{"formula": "diamond-cubic Ge", "sg": "Fd-3m", "case": "Te on Ge's site, neutral", "xc": "DFT-PBEsol", "remark": "from a small supercell, whose images affect the defect strongly; the host's gap nearly or wholly closes in this functional; the force constants are rough", "on-site force constant of Te (in any direction) [eV/Å²]": 7.1}